Computed values

crystal, symmetry, system, theory, result
ScInN2, "P2/m, monoclinic", -, PBEsol, theoretical largest energy gap near the Fermi level 1.520 eV; theoretical highest occupied to lowest unoccupied eigenvalue gap 1.520 eV
InAl4Sb5, "Imm2, orthorhombic", "(100) facet, 8.9 Å thick", HSE06, electron affinity 3.84 eV